formula  space group  functional  remark  result
Zn3Se2Te  P3m1  hybrid DFT (HSE06)  -  effective mass of electrons 0.13 m₀
LaAgSeS  P3m1  DFT (r2SCAN)  -  hole eff. mass (directional harmonic avg.) 0.682 m₀
intermetallic Zr3Co6AlIn2  Immm  PET-OMat-S (machine-learned potential)  -  enthalpy of formation -0.36 eV atom⁻¹
intermetallic WZn  P2_1/m  DFT (PBEsol)  -  enthalpy of formation 0.18 eV atom⁻¹
TaPdS2  P-6m2  DFT (PBEsol)  -  bulk modulus B 129 GPa
SnSTe  F-43m  DFT (r2SCAN)  without LO-TO splitting  highest Γ-point phonon frequency 299 cm-1
Au2SiS3  Cmc21  r²SCAN+D3(BJ)-ATM  without LO-TO splitting  highest Γ-point phonon frequency 544 cm-1
AlGaInBAs3N  P1  optB88-vdW  doubtful  hole eff. mass (directional harmonic avg.) 0.288 m₀